Computed values

With SevenNet-l3i5 (machine-learned potential), we obtain for cubic Mg$_{2}$Ta$_{2}$O$_{7}$ [Fd$\bar{3}$m] a polycrystalline P-wave velocity of 6.368 km/s, an aggregate shear-wave velocity V$_{S}$ of 3.595 km/s and an elastic Debye temperature θ$_{D}$ of 515.3 K. With r²SCAN, we obtain for tetragonal MgZn$_{4}$STe$_{4}$ [I$\bar{4}$] (remark: without LO-TO splitting) a highest-frequency Γ mode without LO–TO splitting of 278 cm⁻¹. Calculations on trigonal CsZnGaF$_{6}$ [P312] with LDA yield an electron band mass of 0.55 m₀. With PET-MAD-S 1.6 (machine-learned potential), we obtain for tetragonal In$_{2}$GaPAs$_{2}$ [I$\bar{4}$m2] a V/N of 26 A^3/atom. Calculations on orthorhombic Ti$_{2}$WGe$_{2}$Si$_{4}$ [C222] with HSE06 yield a calculated E$_{gap}$ of 0.0 eV. With PET-MAD-S 1.6 (machine-learned potential), we obtain for tetragonal CsSn$_{2}$F$_{5}$ [I4/mmm] a V/N of 19 A^3/atom. With TPSS, we obtain for tetragonal W$_{2}$IrPt [P4/mmm] a calculated E$_{gap}$ of 0.0 eV. Calculations on tetragonal Ni$_{3}$Pb [I4/mmm] with HSE06 yield a V/N of 13 A^3/atom. Calculations on tetragonal Ti$_{4}$Mn [I4/m] (lattice fixed to that of Ti$_{4}$Mo) with SevenNet-l3i5 (machine-learned potential) yield a lowest Γ-point phonon frequency excluding acoustic modes (imaginary reported as negative) of 78.94 cm⁻¹. Calculations on GaWO4F [P4/nmm, #129] with EV93 yield a reciprocal of the direction-averaged inverse hole effective mass of 2.500 m₀. With HISS, we obtain for monoclinic Fe$_{3}$Ni$_{5}$ [P2/m] (remark: doubtful: it relaxed to a cell whose proportions differ from the given one's by over 8%) a DOS near E$_{F}$ (about ±0.4 eV) of 0.255 states/eV per atom, a degree of spin polarisation around E$_{F}$ of -17.63 % and a maximum site-projected spin moment of 3.432 Bohr magnetons. With r²SCAN, we obtain for tetragonal RhSn$_{2}$ [I4/mcm] a ρ(300 K) of 19 μΩ·cm. With r²SCAN, we obtain for BeAg2I3Br [Cm, #8] (remark: without LO-TO splitting) a highest-frequency Γ mode without LO–TO splitting of 469 cm⁻¹. Calculations on CsLiGeF6 [P312] (+3% biaxial strain in the (0001) plane) with HISS (remark: without LO-TO splitting) yield a highest-frequency Γ mode without LO–TO splitting of 633 cm⁻¹. Calculations on tetragonal WMo$_{8}$ [I4/mmm] with HSE06 yield an E$_{f}$ of 0.0 eV atom⁻¹. With HSE06, we obtain for tetragonal ZrTiZn [P4/nmm] a compression modulus of 110 GPa. Calculations on tetragonal Y$_{2}$ZrZn [P4mm] with PBEsol (remark: doubtful) yield a basal-plane resistivity due to electron-phonon scattering at 300 K of 100.1 μΩ·cm, a phonon contribution to the c-axis resistivity at 300 K of 160.9 μΩ·cm, a dimensionless electron–phonon coupling λ$_{el}$-ph of 1.069 and an electron mean free path λ (300 K) of 1.331 nm. Calculations on monoclinic La$_{2}$AlSbTe$_{6}$ [Cm] with r2SCAN+D3(BJ) yield a lowest Γ-point phonon frequency excluding acoustic modes (imaginary reported as negative) of -50.58 cm⁻¹. Calculations on NbMo3CN3 [P3m1] with HSE06 (remark: doubtful: it includes the strain energy of another functional's geometry) yield an E$_{f}$ of -0.5 eV atom⁻¹. With PBEsol, we obtain for tetragonal CuPdNi$_{2}$Ge$_{2}$ [P4mm] a V/N of 13 A^3/atom. With Stillinger-Weber (force field), we obtain for monoclinic Cd$_{3}$Hg$_{3}$Se$_{2}$Te$_{2}$S$_{2}$ [Cm] a polycrystalline shear modulus in the Voigt-Reuss-Hill approximation of 22.81 GPa, a Young's modulus (Voigt–Reuss–Hill average) of 59.65 GPa, a highest Γ-point phonon frequency of the simulation cell of 342.8 cm⁻¹, a Cd$_{3}$Hg$_{3}$Se$_{2}$Te$_{4}$–Cd$_{3}$Hg$_{3}$Se$_{2}$S$_{4}$ mixing energy (Cm endmembers as reference) of 10.76 meV atom⁻¹, an isotropic Poisson ratio (VRH) of 0.308 and a polycrystalline P-wave velocity of 3.465 km/s. With PET-OMat-S (machine-learned potential), we obtain for LaYAl2 [P4/mmm] a lowest Γ-point phonon frequency excluding acoustic modes (imaginary reported as negative) of 92.67 cm⁻¹. With PBEsol, we obtain for hexagonal Ta$_{4}$ZnAlN$_{2}$ [P$\bar{6}$m2] an E$_{f}$ of -0.7 eV atom⁻¹. With HSE06, we obtain for Co2Ge [Fm-3m] (remark: doubtful) a V/N of 13 A^3/atom. With r²SCAN, we obtain for tetragonal Ca$_{3}$Hg$_{2}$Ga [P4/mmm] (lattice fixed to that of Ca$_{3}$Ag$_{2}$Ga) (remark: without LO-TO splitting) a highest-frequency Γ mode without LO–TO splitting of 181 cm⁻¹. With r²SCAN, we obtain for tetragonal CdGeBi$_{2}$ [I$\bar{4}$2d] (remark: without LO-TO splitting) a highest-frequency Γ mode without LO–TO splitting of 186 cm⁻¹. Calculations on c-trizirconium tetranitride [I$\bar{4}$3d] (+2% biaxial (001) strain at constant perpendicular cell length) with PET-OMat-S (machine-learned potential) yield a lowest Γ-point phonon frequency excluding acoustic modes (imaginary reported as negative) of 105.5 cm⁻¹. Calculations on cubic Ta$_{3}$As [Pm$\bar{3}$n] with PBEsol yield an E$_{f}$ of -0.2 eV atom⁻¹. Calculations on rhombohedral La$_{2}$Co$_{3}$Ge [R$\bar{3}$m] (lattice fixed to that of La$_{2}$Rh$_{3}$Ge) with vdW-DF-cx yield a DOS near E$_{F}$ (about ±0.2 eV) of 0.905 states/eV per atom. Calculations on monoclinic GaAlB$_{2}$N$_{4}$ [Pm] with DD-RSH-CAM yield a calculated E$_{gap}$ of 6.0 eV. With r²SCAN, we obtain for BeLi2SiTe4 [I-4] an E$_{f}$ of -0.6 eV atom⁻¹. Calculations on orthorhombic AlB$_{2}$PAs$_{2}$ [Imm2] with WC yield an electron band mass of 0.34 m₀.